DFT results

r2SCAN gives InMg2PN4 in No. 31 a unit-cell parameter a of 6.433 Å, a cell parameter along the b axis of 5.662 Å and a c-axis length of 5.231 Å. r2SCAN gives an indium atom occupying a silicon lattice site (InSi) (site 5 of 7) in 21R-carborundum in No. 160 (14.3% In) a unit-cell parameter a of 3.116 Å, a c-axis length of 55.24 Å, an average distance from the dopant site to its 4 nearest neighbors of 2.174 Å and a relative variation of the volume per atom of 7.030 %. r2SCAN gives an iron atom occupying a tin lattice site (FeSn) (site 2 of 2) in ordered Hg0.5Zn0.5SnSb2 in No. 82 (1 in 8) a unit-cell parameter a of 6.398 Å, a c-axis length of 12.72 Å, an average distance from the dopant site to its 4 nearest neighbors of 2.615 Å and a relative variation of the volume per atom of -2.046 %. r2SCAN gives a tin atom occupying an aluminum lattice site (SnAl) (site 1 of 2) in D022 niobium trialuminide in No. 139 (1 in 27) a unit-cell parameter a of 3.853 Å, a c-axis length of 8.605 Å, an average distance from the dopant site to its 12 nearest neighbors of 2.877 Å and a relative variation of the volume per atom of 1.313 %. r2SCAN predicts that a zirconium atom occupying a copper lattice site (ZrCu) in stannite SnHgCu2Se4 (25% Zr) has a unit-cell parameter a of 5.909 Å, a c-axis length of 12.37 Å, an average distance from the dopant site to its 4 nearest neighbors of 2.559 Å and a relative variation of the volume per atom of 9.353 %. PBEsol gives GaPdU in No. 157 a unit-cell parameter a of 6.767 Å and a c-axis length of 4.190 Å. PBEsol gives a nickel atom occupying a cobalt lattice site (NiCo) (next to 8 Co and 4 Pd) in Pd3Co5 in No. 139 (1 in 20) a unit-cell parameter a of 5.172 Å, a c-axis length of 7.285 Å, an average distance from the dopant site to its 12 nearest neighbors of 2.592 Å and a relative variation of the volume per atom of -0.027 %. PBEsol gives NpB12 (neptunium dodecaboride) in No. 225 a unit-cell parameter a of 7.413 Å, a D_calc of 5.980 g cm⁻³, an average nearest-neighbor distance ⟨d_NN⟩ of 1.775 Å and a smallest interatomic separation of 1.694 Å. r²SCAN+rVV10 predicts that a 2D sheet of PdPtTe3S has a unit-cell parameter a of 3.919 Å and a thickness t measured between outermost atomic centres of 7.927 Å. r2SCAN gives a tin atom occupying a lead lattice site (SnPb) (site 1 of 3) in Ti4Pb3SrO12 in No. 38 (1 in 6) a unit-cell parameter a of 7.671 Å, a cell parameter along the b axis of 7.651 Å, a c-axis length of 8.970 Å, an average distance from the dopant site to its 4 nearest neighbors of 2.271 Å and a relative variation of the volume per atom of 2.185 %. r2SCAN gives ordered MgS0.5Te0.5 in No. 160 a unit-cell parameter a of 4.274 Å and a c-axis length of 21.13 Å. r2SCAN predicts that a molybdenum atom occupying a chromium lattice site (MoCr) in Cr2MnSrO8 in No. 147 (1 in 6) (remark: not the ground state) has a unit-cell parameter a of 5.499 Å, a c-axis length of 6.829 Å, an average distance from the dopant site to its 4 nearest neighbors of 1.768 Å and a relative variation of the volume per atom of 1.660 %.